- (11-21) zinc sulphide surface (P6₃mc, No. 186), top layer ZnS, then ZnS: r2SCAN surface energy averaged over both terminations 0.60 J m-2, mean tensile surface stress τ (in-plane average) 0.1 N/m
- (102) ordered Mg₀.₂₅Hg₀.₂₅Zn₀.₅Se surface (I-42m, No. 121), top layer MgHgZn₂Se₄, then MgHgZn₂Se₄: r2SCAN+rVV10 displacement of surface selenium atoms away from the middle of the slab 0.17 angstrom, displacement of surface magnesium atoms away from the middle of the slab -0.42 angstrom, displacement of surface zinc atoms away from the middle of the slab -0.54 angstrom, displacement of surface mercury atoms away from the middle of the slab -0.48 angstrom
- Ag6GeO4(SO4) (I41/amd), (001) surface, ending in 4 Ag over 2 O: r2SCAN work function 4.32 eV
- (101) IrFe₇ surface (P4/mmm, No. 123), top layer half a layer of Fe, then 2 Fe and FeIr: r2SCAN tensile surface stress τ averaged over in-plane directions 0.9 N/m